Computed values

LuRu3H8 [Pm-3m] | r2SCAN | volume: 7 Å³/atom